Simulation summary

Compound; Symmetry; Functional; Result
AlIn₃Zr₁₂; P4/mmm; r²SCAN; ρλ product along the least favorable axis 19.0 ×10⁻¹⁶ Ω m²
Co₄Ti₅Zn; P4/mmm; r²SCAN; ρλ product along the least favorable axis 187 ×10⁻¹⁶ Ω m²
Mo₅Ta₆Ti; Cmmm; r²SCAN; "ρλ product along the least favorable axis 11.2 ×10⁻¹⁶ Ω m²; transport spin polarisation 3 %"
Bi₃In₁₃; Amm2; r²SCAN; ρλ product along the least favorable axis 21.0 ×10⁻¹⁶ Ω m²